At the transition-state theory on HSE06-D3(BJ)//r2SCAN+rVV10 level, (tert-butyl)phosphine adsorbed on non-crystalline Si3N4 with 4.3 surface NH2 and 4.3 surface NH per square nanometer (1.16 nm² cell, gas at 10 Pa) (remark: not checked against measurements; one patch of a glass that a learned potential made; the slab has a lower form) shows a log10 θ_mol,eq (fractional, non-reactive) at 250 °C of -6.7.
At the ωB97M-V//ωB97X-D3(BJ) level, the gas-phase dissociative electron attachment e⁻ + FeCpCl(CO) → FeCl(CO)⁻ + Cp (remark: not checked against measurements; a ground state's spin is unsure; spin-contaminated) shows a reaction threshold energy from thermochemistry at 0 K of 1.17 eV.
At the r2SCAN+rVV10 with PBEsol's Born charges and ε∞ level, anatase-phase TiO2 in which 2 La and 1 Mo replace Ti atoms in a cell of 8 formula units (lowest arrangement found, stress-free, space group P1, the ideal anatase cell's axes a ≤ b, single domain at 0 K and fixed strain) (remark: this method missed its lab check; the anatase cell is probably only metastable; the anatase cell is partly reconstructed) shows a mean static dielectric constant ε_0 of 28.7, a static dielectric constant along a of 40.8, a static dielectric tensor component ε_bb of 28.4 and a total (ionic + electronic) dielectric constant in the c direction of 16.8.
At the transition-state theory on HSE06-D3(BJ)//r2SCAN+rVV10 level, the reaction O-H* + Ru(EtCp)2 → O-Ru(EtCp)* + EtCpH (Ru(EtCp)2 = bis(ethylcyclopentadienyl)ruthenium) at a full inhibitor layer of CF3COOH (bound by CF3COOH + OH* → C2O2F3* + H2O; 3.4 per nm²), less one molecule per cell, on amorphous SiO2 with 4.1 OH per 100 Å² of surface (1.45 nm² cell, gas at 10 Pa) (remark: not checked against measurements; an unconfirmed saddle; one patch of a glass that a learned potential made; the separated products may be too high; the slab has a lower form; with estimated vibrations) shows a log10 of the net rate per site in s⁻¹ at 150 °C, ignoring competing reactions of -29.3, a log10 of the net rate per site in s⁻¹ at 250 °C, ignoring competing reactions of -24.4 and a log10 of the net rate per site in s⁻¹ at 350 °C, ignoring competing reactions of -21.0.
According to ωB97M-V//ωB97X-D3(BJ), gaseous RhCl2(OH)⁺ (doublet, cation of: dichloro(hydroxo)rhodium) has a ΔE_el(doublet → quartet) of 0.27 eV.
At the HSE level, interstitial H in amorphous In-Ga oxide (In:Ga = 1:2) (mean over 9 sites with 1 In + 1 Ga around the site, Fermi level at the conduction band minimum, against ½H2) (remark: a learned potential made the glass; not checked against measurements) shows a formation energy E_form at net charge -1, using only hydride-type structures at net charge -1 of 0.98 eV.
According to HSE06 ΔSCF on r2SCAN+rVV10 geometries, a surface O atom (bonded to H and 2 Al, and to Ga of the adsorbate; donating an H bond to O; 0.2 Å above the adsorbate-free surface's top heavy atom) beside the adsorbed product of the step O-H* + GaEt3 → O-GaEt2* + C2H6 on hydroxyl-covered (0001) face of alpha-Al2O3 bearing 15.3 bridged OH groups per square nanometre (coverage 0.73 per nm²) (remark: its lab check passed, but had no case like this; the product may have lower forms) has a binding energy E_b of the oxygen 1s level with respect to the vacuum level of the surface without adsorbates (calibrated to one measured line) of 536.06 eV and an oxygen 1s core-electron binding energy shift (ΔCEBE) from the same level in the substrate of 1.91 eV.
According to transition-state theory on ωB97M-V//r2SCAN+rVV10, the reaction C2H5S* + H* → EtSH at a full inhibitor layer of ethanethiol (bound by EtSH + OH* → C2H5S* + H2O; 3.3 per nm²) on amorphous HfO2 with 6.7 OH per 100 Å² of surface (1.19 nm² cell) (remark: r2SCAN+rVV10 missed its lab check on layers' densities and losses; one patch of a glass that a learned potential made; the reference surface relaxed to a lower form) has an Arrhenius E_a of the forward reaction at 250 °C of 0.84 eV, a log10 of the first-order rate constant of the forward reaction in s⁻¹ at 250 °C of 4.5, a log10 of the backward rate constant (s⁻¹) at 250 °C of 12.1, an Arrhenius activation energy of the gaseous product's desorption step, 250 °C of 1.45 eV and a log10(k_des/s⁻¹) of the gaseous product at 250 °C of 3.3.
According to rev-vdW-DF2, the cyclo-C(CHCH)CHCHCHCH adsorption structure on Rh(211) (remark: this method missed its lab check) has a formation energy (reference species: CH4(g), H2(g)) of 5.62 eV.
According to PBE0-D3(BJ)//ωB97X-D3(BJ), the gas-phase reaction e + SnH2I → SnHI + H⁺ + 2e (remark: not checked against measurements) has a reaction threshold energy from thermochemistry at 0 K of 15.24 eV.
At the LAK on r2SCAN geometries level, an In atom (bonded to 6 O at 2.06 to 2.49 Å) in amorphous InGaZnO4 of low density (5.24 g/cm³) (defect-free, quenched sample 4) (remark: such values missed their lab check, which had only other elements; a learned potential made the glass) shows a ¹¹⁵In quadrupolar coupling constant C_Q of 218 MHz.
At the transition-state theory on r2SCAN+rVV10 level, the reaction Hf(OtBu)4 → Hf(OtBu)3* + OtBu* (Hf(OtBu)4 = tetrakis(tert-butoxo)hafnium) at a full inhibitor layer of pyridine (bound by pyridine → C5H4N* + ½ H2; 4.7 per nm²), less one molecule per cell, on bare copper(111) (1.48 nm² cell, gas at 10 Pa) (remark: not checked against measurements; a surface atom is drawn up, over an unknown barrier; from a constrained structure, not a true saddle; the final products' energy is unknown; with estimated vibrations) shows a log10 of the net rate per site in s⁻¹ at 150 °C, ignoring competing reactions of -36.3, a log10 of the net rate per site in s⁻¹ at 250 °C, ignoring competing reactions of -30.2 and a log10 of the net rate per site in s⁻¹ at 350 °C, ignoring competing reactions of -26.0.
At the r²SCAN level, Mo vacancy hopping in cubic Mo [Im-3m] (self-diffusion) shows an activation energy for diffusion including vacancy formation, thermal equilibrium vacancies of 4.46 eV.
According to rev-vdW-DF2, W on Se's site in free-standing monolayer WSe2 (2H) under 2% biaxial compression (remark: the same atoms are lower as another defect; such values missed their lab check) has a donor level (+/0) above E_v of 0.54 eV, a donor level (+/0) below E_c of 1.01 eV, an ε(+1/0) − E_vac of -4.70 eV, an acceptor level (0/−) above E_v of 1.40 eV, an acceptor level (0/−) below E_c of 0.14 eV and an ε(0/-1) − E_vac of -3.83 eV.
At the one-shot HSE06 on r2SCAN+rVV10 orbitals and geometries level, a free-standing brookite TiO2(001) slab with 6 cation layers (indexed on a 9.2 × 5.4 × 5.1 Å cell, with 5 HF taken up on each face per 50 Å² cell) (remark: not checked against measurements; some molecules are loosely bound and turn easily; sensitive to the arrangement of H; one-shot gaps come out too wide in this compound; the k-mesh can miss a band edge) shows an electron affinity from the bulk CBM, averaged over both surfaces of 4.15 eV.
According to a collision-limit estimate on ωB97M-V//PBE0-D3(BJ), the gas-phase reaction Fe(iPr-amd)2 → Fe(iPr-amd) + iPr-amd (iPr-amd: N,N'-diisopropylacetamidinato) (remark: not checked against measurements; a ground state's spin is unsure) has a log10 of the upper limit to the high-pressure-limit rate constant (s⁻¹) at 200 °C of -26.2, a log10 of the upper limit to the high-pressure-limit rate constant (s⁻¹) at 300 °C of -17.9 and a log10 of the upper limit to the high-pressure-limit rate constant (s⁻¹) at 400 °C of -12.0.
At the r²SCAN level, near-interfacial oxygen vacancy in the SiO2/Si(001) system (0.0 Å into the Si from interface 1, total charge 0, reaction: Si-Si + H2O → Si-OH + H-Si) (remark: one path at one site in one model; may include a change elsewhere in the stack; an end point may not be fully relaxed; not checked against measurements) shows an activation energy of the forward reaction of 2.14 eV, a reverse energy barrier of 2.31 eV and an energy of reaction (final minus initial state) of -0.17 eV.
At the r2SCAN+rVV10//rev-vdW-DF2 level, Ti(N(CH3)2)2Cp adsorbed on Si-terminated C54-TiSi2(111) (remark: the same calculation in rev-vdW-DF2 missed its lab check) shows an energy of formation from Ti(s), CH4(g), NH3(g) and H2(g) of 7.16 eV.
At the HISS level, near-interface W_In plus H in an a-Al2O3/a-In3GaZn2O8 stack (2.5 Å into the amorphous In3GaZn2O8 from interface 1) (remark: one site in one model; includes a wider rearrangement of the stack; its depth differs with its charge; not checked against measurements) shows an energy change on passivation, atoms exchanged with H2 molecules, Fermi level at midgap of amorphous In3GaZn2O8 (negative if exothermic) of -2.58 eV.
According to B3LYP-D4/C-PCM, the transition state in the aqueous oxidation of the Si-H bond of SiH(SiH3)2-H (a cluster model of silicon) by H2O2 with HCl (3 further explicit waters, etchant at 1 mol/L, its parts already together, one-step oxidation; at this point: Si-O forms, H-O forms, Si-H breaks, O-O breaks and H transfer) has a Si–H(leaving group) distance of 1.577 angstrom, an absolute value of the imaginary frequency of 804 cm^-1, an internuclear distance of the nascent Si–O bond of 2.936 angstrom and an entering group–reaction centre–leaving group angle of 11 degrees.
At the ωB97M-V//ωB97X-D3(BJ) level, the gas-phase dissociation Ta(NtBu)(NMe2)⁺ → Ta(NtBu) + NMe2⁺ (remark: not checked against measurements; a ground state's spin is unsure; the ion is taken intact, though it has a lower isomer) shows an energy change on dissociation at 0 K of 6.37 eV.
According to ωB97M-V/C-PCM//B3LYP-D4, HF-mediated Si–O bond scission in the SiO2 model cluster Si(OSiH3)3-OH in water (3 further explicit waters, etchant at 1 mol/L, associative path) (remark: this method missed its lab check) has a ΔG‡(25 °C, largest rise from reactants or any earlier minimum) of 67.4 kJ/mol and a per-bond log10 TST rate (rate in s⁻¹) for 1 M etchant at T = 25 °C of 1.0.
At the HSE06 on r2SCAN geometries level, an In atom (neighbours O at 2.11, 2.13, 2.15, 2.28, 2.29 and 2.48 Å; H at 2.03 Å; nearest metal Zn at 2.87 Å; 2.03 Å from the defect) at an O vacancy holding one H (charge 0; as H on metal; the missing O was bonded to 3 In and 1 Zn; nearest metals In at 1.8 Å, Zn at 2.1 Å, In at 2.2 Å, In at 2.4 Å and Ga at 3.3 Å) in amorphous oxide with a metal composition of In:Ga:Zn = 2:1:1 (remark: not checked against measurements; a learned potential made the glass; it may ionize in a larger cell; this method's Ga and In couplings were 30 to 70% too small in two measured radicals; the isotropic part lacks core polarization; this form is never the stable one in HSE06) shows an a_iso(¹¹⁵In) of 86.0 MHz, a principal ¹¹⁵In hyperfine coupling constant of least magnitude of 76.0 MHz, a ¹¹⁵In hyperfine coupling tensor principal component (intermediate in magnitude) of 76.0 MHz and a ¹¹⁵In hyperfine coupling tensor principal component (largest in magnitude) of 106 MHz.
At the r2SCAN+rVV10 level, the tetragonal (P42/nmc) phase of ZrO2 doped with Tm on 18.8% of cation sites, with 4.69% of the O sites vacant for charge compensation (stress-free, one quasi-random Zr26Tm6O61 cell) (remark: nearer to cubic than to tetragonal) shows a Q_Bader(Tm), mean of 2.23 e, a Q_Bader(Zr), mean of 2.69 e and a Q_Bader(O), mean of -1.36 e.